Computed values

RhAgTe4 (P2/m), Sb substituting for Ag, 1 in 4
functional: LDA
average DOS within approximately ±0.4 eV of the Fermi level: 0.433 states/eV per atom

gray antimony (Sb)
functional: PBEsol
remark: doubtful
average DOS within approximately ±0.4 eV of the Fermi level: 0.185 states/eV per atom

ordered Mg₀.₅Zn₀.₅Ga₃ (P4/mmm), silicon substitutional on gallium (Si_Ga) (next to 8 Ga, 2 Mg and 2 Zn), site fraction 1/24
functional: r²SCAN
average DOS within approximately ±0.4 eV of the Fermi level: 0.338 states/eV per atom

TaB2 (P-3m1), Mg substituting for Ta, 1 in 18
functional: r²SCAN+SOC
average DOS within approximately ±0.4 eV of the Fermi level: 0.290 states/eV per atom

RuPdGa₂ (Fm-3m), neutral gallium-on-ruthenium antisite defect (Ga_Ru), cell size N_atoms = 32
functional: r²SCAN+SOC
average DOS within approximately ±0.4 eV of the Fermi level: 0.433 states/eV per atom

Ta₂Ir₂Au (P4/mbm), neutral gold vacancy defect (Vac_Au), cell size N_atoms = 30
functional: HSE06
average DOS within approximately ±0.4 eV of the Fermi level: 0.426 states/eV per atom

Ca₅MgGa₂ (Fmmm)
functional: HSE06
average DOS within approximately ±0.4 eV of the Fermi level: 0.684 states/eV per atom

MgY₂In₉ (P4/mmm), neutral indium vacancy defect (Vac_In) (site 1 of 4), cell size N_atoms = 24
functional: HSE06
average DOS within approximately ±0.4 eV of the Fermi level: 0.386 states/eV per atom

Sc3Zn2In (P4/mmm), W substituting for Sc (8-fold site), 1 in 12
functional: r²SCAN
average DOS within approximately ±0.4 eV of the Fermi level: 0.604 states/eV per atom

Mo₃VS₆Se₂ (Cm), neutral molybdenum vacancy defect (Va_Mo) (next to 2 S and 4 Se), cell size N_atoms = 24
functional: r²SCAN
remark: doubtful: the cell, or its vacuum, may be too small for this result
average DOS within approximately ±0.4 eV of the Fermi level: 0.395 states/eV per atom

VCr₄Al (F-43m), manganese substitutional on chromium (Mn_Cr), site fraction 1/16
functional: BEEF-vdW
average DOS within approximately ±0.4 eV of the Fermi level: 0.672 states/eV per atom

Nb2MoSe6 (P-1), neutral Nb-on-Mo antisite, 36-atom cell
functional: rVV10
average DOS within approximately ±0.4 eV of the Fermi level: 0.407 states/eV per atom